HCOOH on the chlorinated monoclinic HfO2 (-111) surface (Cl: 2.3 terminal, 6.9 bridging per nm²), coverage 0.76 × 10¹⁴ cm⁻², molecular state | r²SCAN+rVV10 | distortion energy of the surface on adsorption 0.73 eV | adsorbate strain energy (distortion/interaction analysis) 0.13 eV | interaction energy of the deformed adsorbate and surface -1.37 eV | ΔE_c,nl on adsorption (nonlocal dispersion term) -0.24 eV | change in zero-point energy upon adsorption 0.06 eV | top harmonic vibrational wavenumber of the adsorbate 3121 1/cm
H-passivated Ge(110), neutral In atom on Ge's site, 1.36 nm² simulation cell | RPBE//r²SCAN+rVV10 (remark: r2SCAN+rVV10 missed its lab check) | segregation energy from the 6th layer to the outermost layer, negative when segregation is favoured 0.01 eV | segregation energy from the sixth atomic layer to the second atomic layer, negative if favourable -0.05 eV | E_seg(6→3), negative = favourable 0.01 eV | energy of the atom in the fourth layer relative to the sixth layer -0.01 eV | sixth-to-top-layer segregation energy, site H evolved as ½ H2 (negative = favourable) -0.25 eV
one Re atom on suspended single-layer 1T-PtS2 with a closest-spaced pair of V_S, one per face | rev-vdW-DF2 on r²SCAN+rVV10 geometries (remark: not checked against measurements; may not be converged; the empty opening is metastable; a trap on the path costs more to leave) | penetration barrier through the sheet from the landing site 0.54 eV
sulfur atom replacing iridium at the Σ3 [1-10](112) symmetric tilt grain boundary in IrAl of CsCl type, one solute per 0.88 nm² of GB, occupying the most loosely packed Ir site | DFT-r2SCAN (remark: not checked against measurements) | segregation energy relative to a substitutional site in bulk IrAl (negative = favorable segregation) -0.59 eV
PbZrO3 [Pbam, #55], ruthenium at an interstitial site | DFT-HSE06 (remark: a lower state may be missing; this method missed its lab check on levels) | full width at half maximum of the emission band at room temperature for hole capture at charge +1 0.50 eV
monoclinic ZrO2, calcium-silicon pair (Ca_Zr–Si_Zr), charge -1, spin 1/2, about C1 symmetry, nucleus: Si with 4 O at 1.62 to 1.69 Å, part of the defect, 3.0 Å from the atom with the most spin | DD-PBE0 on HSE06 geometries (remark: this charge is never the stable one) | Voronoi spin population of the atom -0.003 electrons
the gas-phase ligand exchange VOCl3 + AlI3 → VOCl2I + AlClI2 | ωB97X-D3(BJ) | reaction entropy ΔS_r (298 K, 1 bar) 20.8 J/(mol K) | zero-point energy correction to the reaction enthalpy -0.2 kJ mol⁻¹
AlN, lithium-hydrogen pair (Li_Al–H_i), charge +1, spin 1, about Cs symmetry, nucleus: H with 1 N at 1.02 Å and 1 Li at 1.91 Å, part of the defect, 2.75 Å from the atom with the most spin | DFT-HSE06 (remark: the ground state is unsure) | isotropic component of the ¹H hyperfine tensor 1.38 MHz | electron–nuclear dipolar coupling A_dip of ¹H (A∥ = A_iso + 2A_dip) 1.64 MHz | Voronoi spin population of the atom 0.009 electrons | spin-up minus spin-down s occupation in the atom's PAW sphere 0.001 electrons
BN [F-43m, #216], silicon on the boron site, charge 0, spin 1/2, about C3v symmetry, nucleus: N with 4 B at 1.57 Å, 2.99 Å from the atom with the most spin, mean of 3 alike | r²SCAN on HSE06 geometries (remark: this charge is never the stable one; the cell is far too small for this state) | ¹⁴N NQCC 0.23 MHz | Voronoi spin population of the atom 0.005 electrons
amorphous-phase Ga2O3, Ga atom (bonded to 5 O; 2.71 Å from the defect) at interstitial H (charge -1; as H on metal; nearest metals Ga at 1.5 Å, Ga at 2.6 Å, Ga at 2.6 Å, Ga at 2.7 Å and Ga at 3.4 Å) | HSE06 on r²SCAN geometries (remark: such values missed their lab check; a learned potential made the glass; usually not the lowest form at this charge) | nuclear quadrupole coupling constant C_Q of ⁷¹Ga 15.6 MHz
OH-terminated α-cristobalite SiO2(101) with 4.9 single Si-OH groups per nm², band of the bend of OH bonded to Si (mixed with the Si-O stretch of OH bonded to Si; motion of the slab's own bonds; 3 modes per cell) at the reacting site before the step O-H* + Si(nPr)(OMe)3 → O-Si(nPr)(OMe)2* + MeOH, slab model with a cell area of 1.6 nm² | r²SCAN+rVV10 | fraction of the band's vibrational character from the assigned motion 60 %
adsorbed CH3N(CH3)CH2CHCH2 on Ni–Si-terminated NiSi(010) (lattice constants ordered b < a < c) | rev-vdW-DF2 (remark: this method missed its lab check on binding energies) | harmonic ΔG_ads at 200 °C, 10 Pa -1.27 eV | harmonic ΔG_ads at 300 °C, 10 Pa -0.94 eV | harmonic ΔG_ads at 400 °C, 10 Pa -0.62 eV